Simulation summary

MACE-MPA-0 (machine-learned potential) gives sigma-phase Ta2Al (+1% [110] uniaxial strain, lateral dimensions fixed) a strain energy per atom of 1.525 meV per atom and an axial stress under uniaxial loading (tensile positive) of 2.846 GPa.
PET-OMat-S (machine-learned potential) predicts that Zr3N2 (R-3c) (+3.6% shear strain between [0001] and [1-100]) has a strain energy per atom of 5.548 meV per atom and a τ_shear of 3.372 GPa.
PET-OMAD-S (machine-learned potential) predicts that BePbAs2 (R3m) (uniaxial strain ∥ [11-20]: -2.4%) has a strain energy per atom of 3.430 meV per atom and an axial stress under uniaxial loading (tensile positive) of -1.978 GPa.
SevenNet-0 (machine-learned potential) predicts that quartz-type GaPO4 (+1.2% (0001) biaxial strain) has a strain energy per atom of 0.771 meV per atom and an average in-plane normal stress (+ tensile, − compressive) of 0.739 GPa.
PET-OMAD-S (machine-learned potential) gives GeC (Cm) (uniaxial strain ∥ [010]: +2.4%) a strain energy per atom of 6.041 meV per atom and an axial stress under uniaxial loading (tensile positive) of 6.267 GPa.
GGA-PBEsol predicts that high quartz (SiO2) (+1% (0001) biaxial strain) has a strain energy per atom of 1.179 meV per atom and an average in-plane normal stress (+ tensile, − compressive) of 1.410 GPa.
GFN1-xTB (tight binding) gives Ga5BAs6 (P3m1) (-3% (10-10) biaxial strain) a strain energy per atom of 15.06 meV per atom and an average in-plane normal stress (+ tensile, − compressive) of -3.602 GPa.
rigid-ion Morse (force field) predicts that tetragonal SrTiO3 (-3% (001) biaxial strain) (remark: doubtful) has a strain energy per atom of 19.26 meV per atom and an average in-plane normal stress (+ tensile, − compressive) of -8.966 GPa.
MACE-MPA-0+D3(BJ) (machine-learned potential) predicts that W3MoSe8 (P-6m2) (-3% biaxial strain in the (0001) plane) has a strain energy per atom of 26.99 meV per atom and an average in-plane normal stress (+ tensile, − compressive) of -7.387 GPa.
GGA-PBE predicts that Ba2SbI (P4/mmm) (+2.4% (001) biaxial strain) has a strain energy per atom of 8.547 meV per atom and an average in-plane normal stress (+ tensile, − compressive) of 1.207 GPa.
MACE-MPA-0 (machine-learned potential) gives Hf3Ti2MoN6 (Pm) (-0.8% (010) biaxial strain) a strain energy per atom of 1.771 meV per atom and an average in-plane normal stress (+ tensile, − compressive) of -3.335 GPa.
GGA-PBEsol gives In2Ga2AsSb3 (Cm) (+1% (001) biaxial strain) a strain energy per atom of 1.520 meV per atom and an average in-plane normal stress (+ tensile, − compressive) of 0.795 GPa.
PET-OMAD-S+D3(BJ) (machine-learned potential) predicts that K2Na2OI2 (I4/mmm) (+1.2% (001) biaxial strain) has a strain energy per atom of 0.955 meV per atom and an average in-plane normal stress (+ tensile, − compressive) of 0.438 GPa.
GGA-PBE predicts that KNaPt4Se3S3 (Cm) (-1.6% (001) biaxial strain) has a strain energy per atom of 4.048 meV per atom and an average in-plane normal stress (+ tensile, − compressive) of -1.583 GPa.
MACE-MPA-0 (machine-learned potential) predicts that La2NiO4 (Fmmm) (applied [001]–[110] shear of +4.5%) (remark: doubtful: the cells may differ in a second way, such as a distortion that only some of them made, so their differences needn't come from the stated change) has a strain energy per atom of 0.830 meV per atom.
SevenNet-l3i5 (machine-learned potential) gives TiTaW (Imma) (uniaxial strain ∥ [001]: -2.4%) a strain energy per atom of 4.173 meV per atom and an axial stress under uniaxial loading (tensile positive) of -3.296 GPa.
GGA-PBEsol gives stannite-type Cu2CdSnSe4 (+0.5% (001) biaxial strain) a strain energy per atom of 0.105 meV per atom.
GGA-PBE gives GeHf5N8 (I-4) (-2.25% (001) biaxial strain, out-of-plane dimension fixed) (remark: doubtful) a strain energy per atom of 10.71 meV per atom.
GFN1-xTB (tight binding) predicts that SnGeSi10 (Cm) (+2.4% (001) biaxial strain) has a strain energy per atom of 12.65 meV per atom and an average in-plane normal stress (+ tensile, − compressive) of 3.560 GPa.
PET-OMat-S (machine-learned potential) predicts that TaRhCo2 (P4/mmm) (+0.75% biaxial strain in the (100) plane) has a strain energy per atom of 1.511 meV per atom and an average in-plane normal stress (+ tensile, − compressive) of 2.457 GPa.
PET-OMat-S (machine-learned potential) gives WRuN (P4/nmm) (+2.4% [100] uniaxial strain, lateral dimensions fixed) a strain energy per atom of 11.99 meV per atom and an axial stress under uniaxial loading (tensile positive) of 12.97 GPa.
GFN1-xTB (tight binding) gives zinc-blende InP (F-43m) (+2.4% biaxial strain in the (001) plane) a strain energy per atom of 7.170 meV per atom and an average in-plane normal stress (+ tensile, − compressive) of 1.799 GPa.
AM05+U gives ordered Zr0.5Ti0.5O2 (Cmmm) (applied [100]–[010] shear of +3%) a strain energy per atom of 1.383 meV per atom and a τ_shear of 1.274 GPa.
PET-OMat-S (machine-learned potential) predicts that MnP-type FeP (-2% (001) biaxial strain) (remark: not the ground state) has a strain energy per atom of 11.38 meV per atom and an average in-plane normal stress (+ tensile, − compressive) of -8.339 GPa.
SevenNet-l3i5 (machine-learned potential) gives Mg3CTe (Pm-3m) (+2.4% (001) biaxial strain, out-of-plane dimension fixed) a strain energy per atom of 11.19 meV per atom and an average in-plane normal stress (+ tensile, − compressive) of 3.912 GPa.
PET-OMAD-S (machine-learned potential) predicts that Sn5Si9 (R3m) (+2.4% [11-20] uniaxial strain, lateral dimensions fixed) has a strain energy per atom of 4.666 meV per atom and an axial stress under uniaxial loading (tensile positive) of 2.473 GPa.
vdW-DF-cx predicts that Cd2PCl (R3m) (+2.4% biaxial strain in the (0001) plane, other dimensions held) has a strain energy per atom of 10.74 meV per atom and an average in-plane normal stress (+ tensile, − compressive) of 2.425 GPa.
WC gives ordered Mg0.5Zn0.5O (R3m) (+0.5% (0001) biaxial strain) a strain energy per atom of 0.502 meV per atom and an average in-plane normal stress (+ tensile, − compressive) of 1.296 GPa.
GGA-PBEsol gives Si2GeO6 (C222) (-1% biaxial strain in the (100) plane) a strain energy per atom of 1.581 meV per atom and an average in-plane normal stress (+ tensile, − compressive) of -1.652 GPa.
GGA-PBEsol gives ordered Ta0.125Nb0.875N (Fmm2) (-3% [001] uniaxial strain, lateral dimensions fixed) a strain energy per atom of 19.61 meV per atom and an axial stress under uniaxial loading (tensile positive) of -20.06 GPa.
PBE+D3(BJ) gives ordered WSe1.25Te0.75 (Cm) (-0.8% (100) biaxial strain) a strain energy per atom of 1.777 meV per atom and an average in-plane normal stress (+ tensile, − compressive) of -1.678 GPa.
MACE-MPA-0 (machine-learned potential) predicts that TiMo4Cr3N8 (P3m1) (-1.5% (0001) biaxial strain) has a strain energy per atom of 8.979 meV per atom and an average in-plane normal stress (+ tensile, − compressive) of -10.54 GPa.